Computed values

gaseous Co(vtms)(CO)(NO)⁻, doublet, anion of: carbonyl(nitrosyl)(vinyltrimethylsilane)cobalt; ωB97X-D3(BJ); smallest cobalt–carbon internuclear separation (central atom to ligand): 1.751 angstrom; longest center-to-ligand Co–C distance: 2.041 angstrom; Co–N interatomic distance: 1.743 angstrom; C–Co–N valence angle: 122 °; C-Co-vtms angle: 108 degrees; N-Co-vtms angle: 129 degrees